Calculated properties

HSE06-D3//r²SCAN+rVV10 gives CF adsorbed on bare α-Al2O3(0001) (coverage 0.73 per nm², reacted: split into C (on Al and O) and F (on Al), 1 C-F bond opened) (remark: not checked against measurements; other products may be lower) a reactive adsorption energy from the gas (negative if exothermic) of -2.70 eV. RPBE-D3//r²SCAN+rVV10 predicts that ClF₃ at the mono-H-terminated Si(111) surface, one H per topmost Si (coverage 0.87 per nm², reacted: split into FCl (unbound) and 2 × F (on Si), 2 Cl-F bonds opened) (remark: not checked against measurements; other products may be lower) has a reactive adsorption energy from the gas (negative if exothermic) of -5.75 eV. r²SCAN+rVV10 predicts that acetic acid adsorbed on dried amorphous SiO2, with strained, exposed Si and 1.4 free OH per nm² (coverage 0.69 per nm², reacted: split into C2H3O2 (on Si) and H (on O), 1 O-H bond opened) (remark: this method missed its lab check; one small patch, and a learned potential made the glass; the surface is metastable, as it has a lower form; other products may be lower) has a reactive adsorption energy from the gas (negative if exothermic) of -2.37 eV. ωB97M-V//r²SCAN+rVV10 predicts that WF₆ adsorbed at the bare (001) face of monoclinic HfO₂ (coverage 0.95 per nm², reacted: split into WOF5 (with O from the surface, on Hf) and F (on Hf), 1 W-F bond opened) (remark: not checked against measurements; the surface is metastable, as it has a lower form; other products may be lower) has a reactive adsorption energy from the gas (negative if exothermic) of -4.27 eV. vdW-DF2 gives adsorbed W(CO)₆ on bare Ru(0001) (coverage 0.99 per nm², reacted: split into WC5O5 (on Ru) and CO (on Ru), 1 W-C bond opened) (remark: the same calculation in r2SCAN+rVV10 missed its lab check; other products may be lower) a reactive adsorption energy from the gas (negative if exothermic) of -1.61 eV.